Calculated properties

Cd$_{3}$S$_{2}$Te (space group P6$_{3}$mc) by DFT (PBEsol) → bulk modulus B 52 GPa
KScTe$_{2}$ (space group R$\bar{3}$m) by DFT-LDA → bulk modulus B 38 GPa
C$_{6}$H$_{4}$F$_{4}$Br$_{2}$P$_{2}$ (space group P$\bar{1}$) by rVV10 → bulk modulus B 11 GPa
gamma-MoC (space group P-6m2) by MACE-MPA-0 (machine-learned potential) → bulk modulus B 366 GPa
lonsdaleite (C) (space group P6$_{3}$/mmc) by r2SCAN meta-GGA → bulk modulus B 451 GPa [experimental value: C (diamond, Fd-3m): bulk modulus = 440 GPa]
Co2PtNi (space group Pmma) by MACE-MPA-0 (machine-learned potential) → bulk modulus B 225 GPa
MgSn3N4 (space group Pm-3m) by vdW-DF-cx → bulk modulus B 150 GPa
CaCuZnGe$_{2}$ (space group I$\bar{4}$m2) by PET-OMat-S (machine-learned potential) → bulk modulus B 69 GPa
Ba$_{2}$Ir$_{2}$Al$_{7}$Cd (space group P2/m) by DFT (PBEsol) → bulk modulus B 56 GPa
Ti$_{3}$Nb$_{3}$Ge$_{2}$Si (space group P$\bar{6}$2m) by SevenNet-0 (machine-learned potential) → bulk modulus B 143 GPa
Cr$_{3}$Ir (space group Pm$\bar{3}$m) by DFT (PBEsol) → bulk modulus B 302 GPa
CaMgAuSi2 (space group I-4m2) by MACE-MPA-0 (machine-learned potential) → bulk modulus B 75 GPa
Li2YbErF8 (space group I-4) by SevenNet-0 (machine-learned potential) → bulk modulus B 81 GPa
RhPt5 (space group Cmmm), on the lattice of RhRu5 by DFT (PBEsol) → bulk modulus B 473 GPa
PuSi$_{3}$ (space group P4/mmm) by r2SCAN meta-GGA → bulk modulus B 101 GPa
Cd$_{5}$MgSe$_{4}$Te$_{2}$ (space group P3m1) by DFT (PBEsol) → bulk modulus B 47 GPa
Mg$_{3}$AlB$_{8}$ (space group P6/mmm) by PET-MAD-S 1.6 (machine-learned potential) → bulk modulus B 134 GPa
KIrO$_{2}$ (space group P$\bar{3}$m1) by SevenNet-0 (machine-learned potential) → bulk modulus B 87 GPa
ordered Ta$_{0.8}$Nb$_{0.2}$W (space group P4/mmm) by PET-OMat-S (machine-learned potential) → bulk modulus B 234 GPa
TiS (space group P-6m2) by DFT (PBEsol) → bulk modulus B 156 GPa
Mn3Fe3Ga2 (space group Pmmm) by MACE-MPA-0 (machine-learned potential) → bulk modulus B 129 GPa
ScRu2 (space group Fd-3m) by r2SCAN meta-GGA → bulk modulus B 204 GPa
CoAg2Sn4 (space group C2/m) by DFT (PBEsol) → bulk modulus B 87 GPa
CsRbPtCl$_{4}$Br$_{2}$ (space group I$\bar{4}$m2) by DFT (PBEsol) → bulk modulus B 12 GPa
B$_{2}$PN (space group I$\bar{4}$2d) by DFT (PBEsol) → bulk modulus B 243 GPa
TaNi$_{7}$ (space group P$\bar{6}$m2) by MACE-MPA-0 (machine-learned potential) → bulk modulus B 204 GPa
PtAg$_{2}$CuSn$_{2}$ (space group Immm) by SevenNet-l3i5 (machine-learned potential) → bulk modulus B 77 GPa
HfMnIrGe (space group F$\bar{4}$3m) by DFT (PBEsol) → bulk modulus B 225 GPa
ordered Ga$_{2.5}$Al$_{1.5}$N$_{3}$As (space group Cm) by PET-OMat-S (machine-learned potential) → bulk modulus B 128 GPa
CrMnCo4Al2 (space group P4/mmm) by SevenNet-l3i5 (machine-learned potential) → bulk modulus B 215 GPa
ZnCu$_{7}$ (space group Fm$\bar{3}$m) by AM05 → bulk modulus B 153 GPa
BeMgO2 (space group I-42d) by DFT (PBEsol) → bulk modulus B 158 GPa